First-principles data

According to r²SCAN, the (010) surface of AgCu5 [Amm2] (3.9 Å film) has an electron work function of 4.41 eV.